Crystal; Space group; Functional; Remark; Highest zone-center phonon frequency [cm-1]
rhombohedral NaBiSSe; R3m, rhombohedral; r2SCAN; without LO-TO splitting; 226